Calculated properties

CO on Ru(0001) in the presence of 9.8 nm⁻² of preadsorbed CO, 1.02 nm² of surface per periodic cell
functional: rev-vdW-DF2
shortest bond from adsorbate C to surface Ru: 2.11 Å
C-O bond length within the adsorbate: 1.18 Å